At the r²SCAN with half a core hole level, an O atom (neighbours Ga at 1.90 Å (which has 4 O), Zn at 2.03 Å (4 O), Zn at 2.05 Å (4 O), In at 2.32 Å (5 O)) in amorphous indium gallium zinc oxide with an atomic ratio of In:Ga:Zn = 3:1:2 (quenched sample no. 3, free of defects, convolved with a 1 eV broadening function, energies calibrated on the observed peak of ZnO) (remark: such values missed their lab check; a learned potential made the glass) shows a X-ray absorption onset E$_{onset}$ at the O K edge (0.25 Mb criterion) of 532.32 eV, an E$_{centroid}$ (O K-edge XAS, 528–548 eV) of 538.44 eV, an energy position of peak 1 of 2 in the O K-edge X-ray absorption near-edge structure of 534.2 eV and an energy of the 2nd of 2 peaks in the O K-edge XANES of 537.0 eV.
At the r²SCAN+rVV10 level, O2 adsorbed on amorphous SiO2 with 4.1 OH per nm² (coverage 0.69 per nm², intact) (remark: one small patch, and a learned potential made the glass; the surface is metastable, as it has a lower form) shows a deformation energy of the surface of 0.00 eV, a deformation energy of the adsorbate of 0.00 eV, an adsorbate-surface interaction energy relative to the deformed fragments of -0.22 eV, an E$_{ads}$,nl (nonlocal dispersion part of the adsorption energy) of -0.15 eV, a ΔZPE_ads of 0.02 eV and a highest harmonic wavenumber of the adsorbate of 1619 cm⁻¹.
According to r²SCAN, interstitial Li in Al3Li (Pm-3m) (Li-Li dumbbell on Li's site, oriented about ⟨001⟩) has a relaxation volume in a 108-site supercell of 16.3 Å³ and a Bader charge of the Li interstitial of 0.80 e.
At the r²SCAN level, a Ga atom (bonded to 4 O; 2.97 Å from the defect) at an O vacancy (charge +2; the missing O was bonded to 3 In; nearest metals In at 2.3 Å, In at 2.4 Å, In at 2.7 Å, Ga at 3.0 Å and Zn at 3.1 Å) in amorphous indium gallium zinc oxide with an atomic ratio of In:Ga:Zn = 4:2:3 (remark: such values missed their lab check; a learned potential made the glass; includes a lasting rearrangement of the glass) shows a NQCC C_Q for Ga-71 of 17.8 MHz and an EFG tensor asymmetry of 0.10.
According to HSE06-D3(BJ)//r²SCAN+rVV10, the reaction PHC(CH3)3* → PH* + H* + CH2C(CH3)2(g) (β-hydride elimination; the group's β H atom goes to a surface Si atom that is three or more bonds from its site) at the two atoms of one dimer (Si-PHC(CH3)3 and Si-H) on Si(001) 2×1 surface without co-adsorbates (surface supercell of 2.36 nm²) (remark: not checked against measurements; the surface rearranged as it relaxed) has a reaction energy including product desorption of 0.93 eV, a surface reaction energy excluding product desorption of 0.45 eV and a desorption energy of the gaseous product of 0.48 eV.
At the r²SCAN+rVV10 level, a free-standing (100) film of 6 cation layers cut from monoclinic (P21/c) ZrO2 (with 1 × (O replaced by 2 Cl) on each face per 28 Å² cell) (remark: the same calculation in HSE06 missed its lab check; the k-mesh can miss a band edge) shows a mean bulk-based ionization potential (IP) of the top and bottom surfaces of 8.91 eV.
At the r²SCAN+rVV10 level, perovskite-type SrTiO$_{3}$ in which barium replaces 3 of the strontium atoms in 4 formula units (lowest arrangement found, (111) film clamped to the lattice of SrRuO3, space group Pm) (remark: not checked against measurements; for one orientation of the dopants) shows an energy of the strained cell relative to the stress-free cell of 37.5 meV per formula unit, a mean in-plane stress (positive for tension) of -6.2 GPa and an epitaxial strain (biaxial, positive if tensile) of -1.72 %.
According to DD-PBE0 on HSE06 geometries, substitutional germanium on the silicon site paired with a silicon vacancy in beta-Si$_{3}$N$_{4}$ (charge -1, spin 1/2, about C1 symmetry, nucleus: Si with 4 N at 1.69 to 1.75 Å, 1.69 Å from the atom with the most spin) has a spin-up minus spin-down electron count in the atom's Voronoi cell of 0.000 electrons.
At the r²SCAN+rVV10 level, a ferroelectric o-phase (Pca21) HfO$_{2}$ (001) layer between two grounded C-terminated TaC (111) contacts (8 cation planes thick, rock-salt TaC strained to fit the film, single domain, polarization counted from cubic fluorite) (remark: the same calculation in HSE06 missed its lab check; an electrode reconstructed; an interface reacted) shows an electron Schottky barrier height with polarization pointing away from the interface of 2.72 eV, a Φ$_{n}$ (P pointing toward the interface) of 3.17 eV, a p-type SBH (polarization away from the interface) of 2.37 eV and a hole barrier Φ$_{h}$ at the interface with positive bound polarization charge of 1.93 eV.
At the r²SCAN on r²SCAN+rVV10 geometries level, the adsorbed product of the step O-Zr(NEtMe)3* + H2O → O-Zr(NEtMe)2(OH)* + HNEtMe (earlier: Zr(NEtMe)4 binds at O-H and loses NEtMe as HNEtMe) on amorphous InGaZnO4 with 6.9 OH per nm² (coverage 0.86 per nm²) (remark: one small patch, and a learned potential made the glass; the surface is metastable, as it has a lower form; the product may have lower forms) shows a vacuum-level shift upon adsorption (vs. the adsorbate-free surface) of -0.38 eV.
At the CCSD(T)//ωB97X-D3(BJ) level, gaseous TeHI (name: hydridoiodotellurium) (remark: not checked against measurements; probably a little low, as the bonds to iodine come out too short) shows a vertical first electron affinity of 0.82 eV and a vertical electron detachment energy of the anion of 2.38 eV.
According to RPBE-D3//r²SCAN+rVV10, SF$_{6}$ on fluorinated alpha-Al$_{2}$O$_{3}$(0001) with 15.3 bridge-bonded F per nm² (non-dissociative adsorption, θ = 0.73 nm⁻²) (remark: not checked against measurements) has a binding energy to the surface (negative if bound) of -0.17 eV.
According to r²SCAN, polar orthorhombic (Pca21) HfO$_{2}$ with Gd on 6.25% of the cation sites and compensating vacancies on 1.56% of the O sites (biaxially strained (+1%) (001) film, one Hf$_{30}$Gd$_{2}$O$_{63}$ special quasi-random supercell, monodomain state, direction 1 the long axis and direction 3 the polar axis, with P measured from fluorite) (remark: not checked against measurements) has an elastic stiffness constant C$_{11}$ of 298 GPa, an elastic stiffness constant C$_{22}$ of 378 GPa, an elastic stiffness constant C$_{33}$ of 371 GPa, an elastic stiffness constant C$_{23}$ of 117 GPa, an elastic stiffness constant C$_{13}$ of 86 GPa and an elastic stiffness constant C$_{12}$ of 106 GPa.
At the r²SCAN+rVV10 level, an isolated slab with 8 metal-atom layers built from bulk ferroelectric Pca21 HfO$_{2}$ in the (011) orientation (1 adsorbed H$_{2}$O per face in a 37 Å² cell, negative face given 1 H⁺ taken from the positive face, polar direction c) (remark: not checked against measurements; rough, as the bare film leaves this phase) shows a cumulative H$_{2}$O adsorption energy per cell on the initially bare film (negative if energetically favoured) of -3.262 eV.
According to optB88-vdW//rev-vdW-DF2, the CH$_{3}$NH$_{2}$/Ir(111) adsorption system (remark: the same calculation in rev-vdW-DF2 missed its lab check on binding energies) has a harmonic free energy of adsorption at 10 Pa and 200 °C of -0.22 eV, a harmonic free energy of adsorption at 10 Pa and 300 °C of 0.03 eV and a harmonic free energy of adsorption at 10 Pa and 400 °C of 0.28 eV.
At the r²SCAN+rVV10 level, free-standing GaS monolayer with Sn at the Ga site (remark: not checked against measurements) shows a formation energy when neutral (from α-Sn and solid Ga) of 2.06 eV.
According to HISS, an O vacancy close to the SiO$_{2}$/GaN interface for the two polar orientations of GaN (3.6 Å deep in a-SiO$_{2}$ on Ga-face GaN (0001), interface 1, 2 Si neighbours) (remark: one site in one model; a metastable level in HSE06; a nearby site is lower; a lower state of another sort isn't counted; not converged with the cell's size; the same calculation in HSE06 missed its lab check) has a (+2/+1) charge transition level above the VBM of GaN of 3.02 eV.
At the HISS level, V_O with added Cl near the a-SiO$_{2}$/a-InGaZnO$_{4}$ interface (z = 1.2 Å into amorphous InGaZnO$_{4}$, with z = 0 at interface 2) (remark: one site in one model; includes a wider rearrangement of the stack; a lower structure may be missing; not checked against measurements) shows an energy required to remove the Cl atom to a free atom, with the Fermi level at the VBM of amorphous InGaZnO$_{4}$ of 0.99 eV and a binding energy E$_{b}$ referenced to an isolated Cl atom, positive for a bound state, for the Fermi level at the middle of the amorphous InGaZnO$_{4}$ band gap of 2.76 eV.
According to LAK on r²SCAN geometries, a Ga atom (neighbours O at 1.81, 1.81 and 1.91 Å; H at 1.60 Å; nearest metal Zn at 2.72 Å; 1.6 Å from the defect) at an O vacancy holding two H (charge 0; as two H on metals; the missing O was bonded to 1 In, 2 Ga and 1 Zn; nearest metals Ga at 1.8 Å, Ga at 2.1 Å, In at 2.1 Å, Zn at 2.6 Å and Zn at 3.6 Å) in amorphous indium gallium zinc oxide with an atomic ratio of In:Ga:Zn = 1:2:1 (remark: such values missed their lab check; a learned potential made the glass; the sign means little, as η is near 1) has a NQCC C_Q for Ga-71 of 19.4 MHz and an EFG tensor asymmetry of 0.99.
According to HSE06 on r²SCAN+rVV10 geometries, perovskite-phase PbTiO$_{3}$ ((001) film at +2% biaxial strain, space group Amm2) (remark: not checked against measurements) has a calculated band gap E$_{g}$ of 3.28 eV.
At the detailed balance with unit sticking on r²SCAN+rVV10//rev-vdW-DF2 level, the BBr$_{3}$/Mo(111) adsorption system (remark: the same calculation in rev-vdW-DF2 missed its lab check on binding energies; some starts fell apart, so it may be short-lived) shows a log10(k$_{d}$/s⁻¹) for desorption at 200 °C of -19.2, a log10(k$_{d}$/s⁻¹) for desorption at 300 °C of -13.0 and a log10(k$_{d}$/s⁻¹) for desorption at 400 °C of -8.8.
At the r²SCAN + dilute-defect thermodynamics level, Zr$_{2}$Si (I4/mcm, no. 140) (Si excess of 0.2 at.%) (remark: this method missed its lab check on diffusion in compounds; a lower path may exist) shows an Arrhenius activation energy of D$_{c}$ for the Si antisite-vacancy pair at 300 °C, including defect formation and migration of 3.95 eV.
According to LDA, antipolar Pbca-Hf$_{0.5}$Zr$_{0.5}$O$_{2}$ with 6.25% of the host cations replaced by aluminum and 1.56% of the oxygen sites left vacant to compensate (epitaxial constraint: polar phase (001), biaxial strain -2%, orientation of lowest energy for this phase, 1 SQS, Hf$_{15}$Zr$_{15}$Al$_{2}$O$_{63}$) (remark: not checked against measurements) has a total energy relative to the ferroelectric orthorhombic (Pca2_1) film of -29.6 meV per formula unit.
At the r²SCAN-D4//PBE0-D3(BJ) level, the gas-phase reaction V(SiMe3)4 → V(SiMe3)3 + SiMe3 (remark: not checked against measurements) shows a BDE_298 of 164.8 kJ/mol.
According to r²SCAN+rVV10, an isolated slab with 6 metal-atom layers built from bulk ferroelectric Pca21 Hf$_{0.5}$Zr$_{0.5}$O$_{2}$ in the (001) orientation (polar axis c, Hf and Zr in alternate planes, at +3% biaxial strain, bare, faces named by its polarization as cut) (remark: this method missed its lab check; the film left that phase as it relaxed, and what it became depends on the search) has a Δd_1,2/d$_{bulk}$ (cation layers counted from the positive-polarization face) of -12.0 %, a Δd_2,3/d$_{bulk}$ (cation layers counted from the positive-polarization face) of 11.8 %, a Δd_3,4/d$_{bulk}$ (cation layers counted from the positive-polarization face) of -10.2 %, a Δd_4,5/d$_{bulk}$ (cation layers counted from the positive-polarization face) of 11.9 % and a Δd_5,6/d$_{bulk}$ (cation layers counted from the positive-polarization face) of -12.0 %.
At the HSE06 level, AlN (wurtzite), Er content 16.7% of cation sites (0 GPa, Al$_{40}$Er$_{8}$N$_{48}$ quasirandom supercell, single configuration) (remark: not checked against measurements) shows an a-axis length of 3.222 Å and a unit-cell parameter c of 5.065 Å.
According to LAK on r²SCAN geometries, a Ga atom (bonded to 4 O; 2.64 Å from the defect) at interstitial H (charge -1; as a hydroxyl; nearest metals In at 2.6 Å, In at 2.6 Å, Ga at 2.6 Å, In at 3.0 Å and In at 3.1 Å) in amorphous indium gallium zinc oxide with an atomic ratio of In:Ga:Zn = 2:1:1 (remark: such values missed their lab check; a learned potential made the glass; it may ionize in a larger cell; metals trap two of the electrons, and in HSE06 such forms are almost never as stable as charge +1; includes a lasting rearrangement of the glass) has a NQCC C_Q for Ga-71 of -11.2 MHz.
At the ωB97M-V/SMD//B3LYP-D4 level, the rupture of the Si–N linkage upon OH⁻ attack on Si(NH$_{2}$)$_{2}$(OH)–N(SiH$_{3}$)$_{2}$ (a molecular model of silicon nitride) in aqueous media (3 additional explicit water molecules, 1 M etchant, associative mechanism) (remark: this method missed its lab check; ωB97M-V's Si-N barriers are far below those from measured etch rates) shows a contribution of the gas-phase electronic energy to Δ‡G at T = 25 °C of 38.6 kJ/mol, a continuum solvation contribution to ΔG‡ at 25 °C of 18.2 kJ/mol, a ZPE contribution to ΔG‡ at 25 °C of -2.8 kJ/mol, a thermal enthalpy contribution to the Gibbs free energy of activation at 25 °C of -3.3 kJ/mol and a −TΔ‡S (25 °C) of 8.0 kJ/mol.
At the B3LYP-D4/C-PCM level, the hydrolysis of the Ge-H bond of GeH$_{2}$(SiH$_{3}$)-H (SiGe cluster model) in water (pure water, 3 explicit water molecules added, direct reaction, no adduct formed) (remark: this method missed its lab check; ωB97M-V's barriers for Ge and SiGe are far above those from measured etch rates) shows a Gibbs free energy rise ΔG (25 °C, between the two barrier-defining points of ωB97M-V) of 190.3 kJ/mol.
According to r²SCAN-D4//ωB97X-D3(BJ), the gas-phase dissociation ZnMe(NiPr2) → ZnMe + NiPr2 (remark: not checked against measurements) has a bond dissociation energy (BDE) at 0 K of 2.91 eV.
At the PBE0-D3(BJ)//ωB97X-D3(BJ) level, the gas-phase dissociative electron attachment e⁻ + V(O)Me → VO + CH3⁻ (remark: not checked against measurements) shows a minimum energy thermochemically required for the reaction at 0 K of 2.26 eV.
At the HSE06 ΔSCF on r²SCAN+rVV10 geometries level, a surface Y atom (bonded to 5 O, and to O of the adsorbate; 1.0 Å below the adsorbate-free surface's top heavy atom) beside reacted MoO2Cl2 (split into ClMoO2 (on O and Y) and Cl (on Y)) on adsorbate-free Y$_{2}$O$_{3}$(111) in the bixbyite structure (adsorption density 0.52 nm⁻²) (remark: its lab check passed, but had no case like this; its calibration, in a metal, may not carry over; other products may be lower; less sure for a transition metal in a compound) shows an Y 3d5/2 core ionization energy (relative to the vacuum level of the surface with no adsorbate, calibrated using one experimental peak) of 161.35 eV.